According to r2SCAN+D3(BJ), C14H14B2N2O12Pt (space group P-1, No. 2) (pressurized to 6 GPa) has a calculated minimum direct energy gap of 1.385 eV.

According to DFT-HSE06, CaCu2Te2 (space group P-3m1, No. 164) has a volume of 24.3 A^3/atom.

At the DFT (LDA) level, CCd2LaOs2 (space group P4/mmm, No. 123) shows a volume of 17.2 A^3/atom.

According to DFT-HSE06, β-SiZr (+2.25% uniaxial deformation along [100]) has a D(E) averaged from about 0.2 eV below to about 0.2 eV above EF of 0.228 states/eV per atom, a mean Fermi speed of 5.393 10⁵ m/s, a total energy per atom referenced to zero strain of 4.586 meV atom⁻¹ and a uniaxial normal stress (compression negative) of 3.883 GPa.

According to PET-OMat-S (machine-learned potential), CoGe4Pt3 (space group Pm, No. 6) has a volume of 15.9 A^3/atom.

At the DFT (LDA) level, TiCoPtAl (space group F-43m) shows a calculated band gap of 0.00 eV.

At the DFT-r2SCAN level, As2U (space group Pnma, No. 62) shows a D(E) averaged from about 0.4 eV below to about 0.4 eV above EF of 0.713 states/eV per atom, a spin polarisation of the electronic states near the Fermi level of 82.99 % and a largest atomic spin magnetic moment of 2.031 Bohr magnetons. Measurements on As2U (P4/nmm) find an ordered moment of 1.6 μB (for U, 4.2 K).

At the r2SCAN+rVV10 level, CrTeBr (space group R3m) shows a largest atomic spin magnetic moment of 3.329 Bohr magnetons.

According to WC, Ca2MgTe3 (space group Immm, No. 71) has a volume of 29.5 A^3/atom.

At the HSE06@PBE level, C6Si5Sn (space group R3, No. 146) shows a calculated band gap of 3.28 eV.

At the DFT-r2SCAN level, InGa4As5 (space group Cm) shows a calculated minimum direct energy gap of 0.639 eV. When Ga0.8In0.2As (alloy, F-43m) is measured, the band gap is 1.13 eV (film, 300 K, direct, epitaxial single crystal on (100) GaAs, n = 1e17 to 1e18 cm-3, electroreflectance).

According to mBEEF, Mg2O6WYb (space group R3, No. 146) (remark: doubtful: it includes the strain energy of another functional's geometry) has a formation energy of -2.95 eV per atom.

According to MS1, face-centered cubic Ar (pressurized to 6 GPa) (remark: doubtful) has a reciprocal of the direction-averaged inverse hole effective mass of 1.495 m0.

At the SevenNet-l3i5 (machine-learned potential) level, ordered Ga0.75Al0.25P0.25Sb0.75 (space group R3m, No. 160) shows a volume of 27.2 A^3/atom.

According to DFT-PBEsol, monoclinic HfO2 (space group P21/c) (+1.5% shear strain between [010] and [001]) has a total energy per atom referenced to zero strain of 0.827 meV atom⁻¹ and a shear component of the stress tensor of 1.560 GPa.

According to DFT-PBEsol, Mg2Hg2ZnSe5 (space group Imm2) has a reciprocal of the direction-averaged inverse hole effective mass of 0.198 m0, a Hill shear modulus of 16.09 GPa, a VRH Young's modulus of 43.74 GPa, a Hill-averaged Poisson ratio of 0.359 and a speed of sound (longitudinal, polycrystalline) of 3.583 km s⁻¹.